Computed values

compound  system  method  remark  Fermi level, counted upwards from the conduction band minimum, at which the ion takes two electrons and parts into a neutral O vacancy and a distant ion (charge +1) [eV]
one F atom replacing one O atom in amorphous Ga-Zn oxide (Ga:Zn atomic ratio 1:1)  in place of an O atom that had two Ga neighbors at 1.83 and 1.84 Å and one Zn neighbor at 1.98 Å  HSE06 (relaxed in HSE06)  a learned potential made the glass; not checked against measurements; one site in one model; includes a lasting rearrangement of the glass  -0.08
F on O's site in amorphous Ga-Zn oxide (Ga:Zn = 1:5)  mean over 4 sites with 1 Ga + 3 Zn around the replaced O  HSE06  a learned potential made the glass; not checked against measurements  0.27
one F atom replacing one O atom in amorphous Ga-Zn oxide (Ga:Zn atomic ratio 1:2)  in place of an O atom that had two Ga neighbors at 1.83 and 1.85 Å and one Zn neighbor at 1.99 Å  HISS  a learned potential made the glass; not checked against measurements; one site in one model; includes a lasting rearrangement of the glass  0.00
one Cl atom replacing one O atom in amorphous In-Ga oxide (In:Ga atomic ratio 1:1)  O site with Ga–O = 2.02 Å and In–O = 2.09, 2.17, 2.33 Å before defect formation  DD-PBE0  a learned potential made the glass; not checked against measurements; one site in one model  -0.32
F on O's site in amorphous In-Ga-Zn oxide (In:Ga:Zn = 3:2:1)  at an O site originally bonded to Ga at 1.82 Å, Zn at 1.88 Å, In at 2.14 Å  HISS  a learned potential made the glass; not checked against measurements; one site in one model  0.29
one F atom replacing one O atom in amorphous In-Zn oxide (In:Zn atomic ratio 2:1)  on a fourfold-coordinated O site with In (2.09, 2.22, 2.25 Å) and Zn (2.47 Å) neighbors in the pristine host  HSE06 (relaxed in HSE06)  a learned potential made the glass; not checked against measurements; one site in one model; includes a lasting rearrangement of the glass  0.54
one F atom replacing one O atom in amorphous In-Ga-Zn oxide (In:Ga:Zn atomic ratio 1:4:1)  O site whose first coordination shell was Zn, Zn, Ga and In at 1.96, 1.98, 2.02 and 2.17 Å, respectively  HISS  a learned potential made the glass; not checked against measurements; one site in one model  0.01
one Cl atom replacing one O atom in amorphous In-Ga-Zn oxide (In:Ga:Zn atomic ratio 1:1:4)  mean across sites  HSE06  a learned potential made the glass; not checked against measurements; the sites that gave a value needn't be typical  0.30
Cl on O's site in amorphous InGaZnO4  at an O site originally bonded to Ga at 1.93 Å, Zn at 1.95 Å, Ga at 1.97 Å  r2SCAN  a learned potential made the glass; not checked against measurements; one site in one model  0.89
one F atom replacing one O atom in amorphous In-Ga-Zn oxide (In:Ga:Zn atomic ratio 2:1:3)  where the host O atom was bonded to In at 2.10, 2.10 and 2.26 Å and to Zn at 2.17 Å  HSE06 (relaxed in HSE06)  a learned potential made the glass; not checked against measurements; one site in one model  1.07
one F atom replacing one O atom in amorphous In-Ga-Zn oxide (In:Ga:Zn atomic ratio 1:3:6)  threefold O site in the pristine host, with Ga at 1.83 Å, Zn at 2.04 Å and In at 2.13 Å  DD-PBE0  a learned potential made the glass; not checked against measurements; one site in one model  -0.35
substitutional fluorine impurity (F_O) in amorphous Ga<sub>2</sub>O<sub>3</sub>  in place of an O atom that had three Ga nearest neighbors at 1.83, 1.90 and 1.93 Å  r2SCAN  a learned potential made the glass; not checked against measurements; one site in one model  0.07